Computed values

crystal  space group  case  method  result  measured
RuAl2  I4/mmm, #139  -0.5% biaxial strain in the (001) plane  PBEsol  strain perpendicular to the (001) plane 0.418 %  -
tetragonal SrRuO3  I4/mcm, #140  +0.75% biaxial strain in the (001) plane  PBEsol  net magnetic moment μ 0.31 μ_B/atom  unstrained SrRuO3 (orthorhombic): saturation moment per atom = 0.28 μB (low temperature)